{"formula": "AlZn₃Zr₂", "sg": "Fmmm", "xc": "r2SCAN", "average volume per atom [Å^3/atom]": 17.2}
{"formula": "C₉H₉N₃O₂S₂", "sg": "P1̄", "xc": "r2SCAN+rVV10 shifted to the HSE06 gap", "real part of the refractive index at 589 nm with the electric field 34° off the b axis": 1.72, "n (λ = 589 nm, E at 44° to c)": 1.83, "real part of the refractive index at 589 nm with the electric field 39° off the a axis": 2.02}